First-principles data

We ran r²SCAN on HSE06 geometries on Al on Si's site next to Al on Si's site in 4H-SiC (space group P63mc) (4H polytype, charge 0, spin 1, on the quasi-cubic site of Si and the quasi-cubic site of Si, about Cs symmetry, nucleus: C with 2 Si at 1.83 to 1.84 Å and 2 Al at 1.98 to 1.99 Å, with the most spin) (remark: the ground state is unsure; probably depends on the cell's size; in a test radical the isotropic part was over 25% off the all-electron value) and found that its isotropic HFCC for ¹³C is 17.1 MHz and its dipolar part of the ¹³C hyperfine interaction, (A∥ − A_iso)/2 is 10.3 MHz.